SiSn in Cm was studied in GGA-PBEsol, where its density equals 4.602 g/cm³, its mean distance to the nearest neighbour equals 2.481 Å, its lattice constant a equals 13.96 Å, its lattice constant b equals 4.190 Å, its lattice constant c equals 5.990 Å and its β of the conventional cell equals 114.9 °.
ZnPb3O4 in No. 107 was studied in PBE+D3(BJ), where its density equals 8.151 g/cm³, its mean distance to the nearest neighbour equals 2.139 Å, its lattice constant a equals 5.694 Å and its mean distance from the Pb site to its 4 nearest neighbours equals 2.347 Å.